Computed values

Crystal & Case & Theory & Remark & Leading-edge position of the O K-edge XAS at σ$_{abs}$ = 0.25 Mb [eV] & Centre of gravity of the oxygen K-edge X-ray absorption spectrum over 528–548 eV [eV] & E$_{peak}$ (O K-edge XAS, peak 1 of 3) [eV] & O K-edge NEXAFS peak energy (2nd peak out of 3) [eV] & O K-edge photoabsorption peak location (no. 3 of 3) [eV] \\
\hline
non-crystalline In–Ga–Zn oxide with [In]:[Ga]:[Zn] = 1:3:2 & O atom (neighbours Ga at 1.87 Å (which has 4 O), In at 2.08 Å (5 O), In at 2.48 Å (6 O)), defect-free, melt-quenched sample 1, broadened by 1 eV, energy scale aligned to the experimental peak of ZnO & r2SCAN with half a core hole & such values missed their lab check; a learned potential made the glass & 531.18 & 538.43 & 534.1 & 536.6 & 539.9 \\